DFT results

r2SCAN+rVV10 gives a surface Si atom (bonded to 3 Co, and to N of the adsorbate; 0.1 Å above the adsorbate-free surface's top heavy atom) beside intact adsorbed ZrCp(NMe2)3 on bare CoSi$_{2}$(111) slab whose topmost trilayer is Si–Co–Si (coverage 0.91 × 10¹⁴ cm⁻²) a shortest bond length Si-Co of 2.26 Å, a longest bond length Si-Co of 2.31 Å and a bond length Si-N (to the adsorbate) of 1.88 Å.